Simulation summary

Ta_4 cluster on 1L-WS2, lowest form found, unreacted with the surface; HSE06+D3(BJ)//r2SCAN+rVV10 (remark: the same calculation in r2SCAN+rVV10 missed its lab check; a much lower form may have been missed; rests on an intact structure that is metastable against reacting with the surface; the program warned about an electronic state); binding energy relative to separate adsorbed clusters of 2 and 2 atoms (positive if bound): 6.30 eV
Co4 on θ-TaN(0001) terminated by a full NH layer in place of the next N, lowest form found, unreacted with the surface; r2SCAN+rVV10 (remark: this method missed its lab check; a lower flat form between the capping groups may have been missed; rests on an intact structure that is metastable against reacting with the surface; the program warned about an electronic state; the slab's magnetism may be an artefact; a cluster changed between flat and heaped in this method; its magnetic state differs between methods; an idealized termination); binding energy relative to separate adsorbed clusters of 2 and 2 atoms (positive if bound): 1.61 eV
4-atom Ru cluster on CH3-covered Si(111) with full coverage of one CH3 on each top-layer Si atom, lowest form found, unreacted with the surface; HSE06+D3(BJ)//r2SCAN+rVV10 (remark: the same calculation in r2SCAN+rVV10 missed its lab check; a much lower form may have been missed; rests on an intact structure that is metastable against reacting with the surface); binding energy relative to separate adsorbed clusters of 2 and 2 atoms (positive if bound): 3.84 eV
Ta_4 cluster on 1L-MoS2, lowest form found, unreacted with the surface; HSE06+D3(BJ)//r2SCAN+rVV10 (remark: the same calculation in r2SCAN+rVV10 missed its lab check; a much lower form may have been missed; rests on an intact structure that is metastable against reacting with the surface); binding energy relative to separate adsorbed clusters of 2 and 2 atoms (positive if bound): 6.40 eV
a 4-atom Ni cluster on TiN(111), with a full layer of O in the places of the next N, lowest form found, unreacted with the surface; r2SCAN+rVV10 (remark: this method missed its lab check; rests on an intact structure that is metastable against reacting with the surface; an idealized termination); binding energy relative to separate adsorbed clusters of 2 and 2 atoms (positive if bound): 2.28 eV